Calculations on Nb4N5 in I4/m, no. 87 (uniaxial strain ε = +0.75% along [100]) with v2-sregTM yield a density of states within about 0.2 eV of the Fermi level of 0.222 states/eV per atom.